Calculated properties

Formula; Symmetry; Case; Theory; Remark; Result
Sc3Ga; Pm-3m; -; rMS-RPBEl; -; volume 21.7 Å³/atom
HgN3; P2_1/c; -; r2SCAN+D3(BJ); -; computed direct gap Eg,dir 2.738 eV
A15 V3Pd; Pm-3n; -; SCAN+rVV10; -; E_form -0.22 eV/atom
InAlO3; R3c; -1.5% biaxial (0001) strain at constant perpendicular cell length; HSE06; -; "computed direct gap Eg,dir 4.317 eV; reciprocal of the direction-averaged inverse hole effective mass 2.330 mₑ"
ScRhPtSn; I-4m2; +4.5% (110) biaxial strain; LAK; -; "density of electronic states g(E) within roughly 0.2 eV on either side of the Fermi level 0.424 states/eV per atom; mean Fermi speed 2.851 10⁵ m/s"
Sn4Cd2S3Te3; P2/m; -; B3PW91; doubtful; computed energy band gap 0.49 eV
Sr2RuS4; I4/mmm; -; OFR2; -; E_form -1.27 eV/atom
Hf2FeIr3; Cmmm; -; PBEsol+SOC; -; magnetization M 0.43 μB per atom